Simulation summary

compound  space group  system  method  result
monoclinic Ba3Sb2S7  No. 15  at 300 kelvin  r2SCAN+rVV10  lattice thermal conductivity along the a axis 1.1 W/mK; lattice contribution to the b-axis thermal conductivity 1.1 W/mK; phonon thermal conductivity parallel to c 1.1 W/mK
hexagonal Na6WP4  No. 186  at 600 kelvin  DFT-r2SCAN  κ_L 1.1 W/mK; phonon thermal conductivity of the isotopically pure crystal 1.1 W/mK; lattice thermal conductivity κ_L for 100 nm grains 0.91 W/mK; lattice thermal diffusivity 0.61 mm²/s; volumetric specific heat at constant volume 1.74 MJ/(m³ K); heat-capacity-weighted anharmonic linewidth-to-frequency ratio in percent 5.3
tetragonal BiCrWO6  No. 102  at 300 kelvin  r2SCAN+U  lattice thermal conductivity along the a axis 4.1 W/mK; lattice contribution to the b-axis thermal conductivity 4.1 W/mK; phonon thermal conductivity parallel to c 3.1 W/mK
orthorhombic CaTaO2N (calcium tantalum oxynitride)  No. 26  at 600 kelvin  DFT-r2SCAN  lattice thermal conductivity along the a axis 2.5 W/mK; lattice contribution to the b-axis thermal conductivity 2.1 W/mK; phonon thermal conductivity parallel to c 2.9 W/mK
trigonal ZrSn2O6  No. 162  at 600 kelvin  DFT-r2SCAN  κ_L 7.8 W/mK; phonon thermal conductivity of the isotopically pure crystal 7.9 W/mK; lattice thermal conductivity κ_L for 100 nm grains 5.5 W/mK; lattice thermal diffusivity 2.5 mm²/s; volumetric specific heat at constant volume 3.14 MJ/(m³ K); heat-capacity-weighted anharmonic linewidth-to-frequency ratio in percent 2.6
Cs2Te5  Cmcm  at 300 K  r2SCAN+rVV10  lattice thermal conductivity along the a axis 0.59 W/mK; lattice contribution to the b-axis thermal conductivity 0.46 W/mK; phonon thermal conductivity parallel to c 0.88 W/mK
Na5ErMo4O16  I41/a  at 300 K  DFT-r2SCAN  lattice thermal conductivity along the a axis 1.5 W/mK; lattice contribution to the b-axis thermal conductivity 1.5 W/mK; phonon thermal conductivity parallel to c 1.4 W/mK
tetragonal BaY2PtO5  No. 127  at 600 kelvin  DFT-r2SCAN  κ_L 2.0 W/mK; phonon thermal conductivity of the isotopically pure crystal 2.0 W/mK; lattice thermal conductivity κ_L for 100 nm grains 1.8 W/mK; lattice thermal diffusivity 0.70 mm²/s; volumetric specific heat at constant volume 2.81 MJ/(m³ K); heat-capacity-weighted anharmonic linewidth-to-frequency ratio in percent 7.6